wurtzite-type ZnO with magnesium substituted on 16.7% of the cation sites, (0001) growth plane, +2% biaxial strain, disorder represented by a single quasi-random Zn40Mg8O48 supercell; r²SCAN+rVV10 (remark: not checked against measurements); ε_⊥(0) relative to c at fixed strain 8.24; ε_33^S (static) 9.45
Be-Zr co-doped wurtzite GaN with 8.33% Be and 8.33% Zr on the cation sites, fully relaxed Ga40Be4Zr4N48 supercell, one special quasi-random structure; GGA-PBEsol (remark: not checked against measurements); ε_⊥(0) relative to c at fixed strain 11.03; ε_33^S (static) 13.14